- Zr5Ge4 (zirconium germanide) [No. 92]: DFT (r2SCAN) shear modulus 78 GPa, Young's modulus 195 GPa